Computed values

crystal & space group & system & method & maximum host-atom displacement Δr$_{max}$ [Å] \\
\hline
tetragonal Mg$_{2}$STe & No. 122 & neutral native S interstitial (S$_{i}$), 32-atom simulation cell & HSE06 hybrid DFT & 1.321 \\
Ga4B3P7 & Cm & neutral P vacancy (site 6 of 7), 42-atom cell & r2SCAN meta-GGA & 0.392 \\